crystal & space group & case & method & isotropic hyperfine interaction with the oxygen-17 nucleus [MHz] & electron–nuclear dipolar coupling constant T for ¹⁷O (A∥ = A_iso + 2T) [MHz] & CQ(¹⁷O) [MHz] & site spin magnetisation (Voronoi-cell integration) [electrons] \\
\hline
alpha-quartz SiO2 & P3_221 & nearest-neighbor Ge_Si–O_i pair, charge -1, spin 1/2, about C1 symmetry, nucleus: O with 1 Si at 1.60 Å and 1 Ge at 1.76 Å, 2.65 Å from the atom with the most spin & PBEsol on HSE06 geometries & 4.06 & 0.20 & -6.30 & -0.003 \\